{"formula": "triclinic CuWO4", "sg": "P-1, No. 2", "experimental value": "band gap 2.3 eV", "xc": "HSE", "theoretical E_g [eV]": 3.6}
{"formula": "HoZnAsO", "sg": "R-3m", "xc": "HSE", "formation energy [eV per atom]": -1.9}
{"formula": "orthorhombic Cs2AgVTe4", "sg": "Fddd, No. 70", "xc": "HSE", "theoretical E_g [eV]": 1.4}
{"formula": "tetragonal TlLaMgTeO6", "sg": "P4/nmm, No. 129", "case": "(101) facet", "xc": "r2SCAN+rVV10", "surface energy γ [J/m^2]": 1.1}
{"formula": "monoclinic BeB2O4", "sg": "Cc, No. 9", "xc": "r2SCAN+U", "B_0 [GPa]": 245}
{"formula": "monoclinic MnPd8Cu2", "sg": "C2/m, No. 12", "case": "(51-1) facet", "xc": "RPBE", "E_ad of H using RPBE [eV]": -0.31}
{"formula": "cubic Sc3Al5O12", "sg": "Ia-3d, No. 230", "xc": "r²SCAN", "formation energy [eV per atom]": -3.5}
{"formula": "hexagonal CoAuO2", "sg": "P6_3/mmc, No. 194", "xc": "r²SCAN", "B_0 [GPa]": 214}
{"formula": "tetragonal Na2ZnSiSe4", "sg": "I-42m, No. 121", "xc": "r²SCAN", "formation energy [eV per atom]": -0.9}
{"formula": "tetragonal ScHfN2", "sg": "P4/mmm, No. 123", "xc": "GGA-PBEsol", "magnetic moment [μB/atom]": 0.0}
{"formula": "SrYScHf2N5", "sg": "R3m", "case": "(10-17) surface", "xc": "r²SCAN", "surface energy γ [J/m^2]": 1.4}
{"formula": "tetragonal Ac2CuO4", "sg": "I4/mmm, No. 139", "xc": "r²SCAN", "theoretical E_g [eV]": 0.1}
{"formula": "monoclinic CsGeSe2", "sg": "C2/m, No. 12", "xc": "HSE", "theoretical minimum direct band gap [eV]": 2.25}
{"formula": "TiTa6Fe6", "sg": "R-3m", "case": "(01-12) surface", "xc": "r²SCAN", "WF [eV]": 4.0}
{"formula": "monoclinic Ge6O11(TeO3)", "sg": "P2_1, No. 4", "xc": "r2SCAN+rVV10", "magnetic moment [μB/atom]": 0.0}
{"formula": "cubic V3Pd25In4", "sg": "Fm-3m, No. 225", "xc": "r²SCAN", "modulus of rigidity (G) [GPa]": 50, "tensile modulus [GPa]": 136}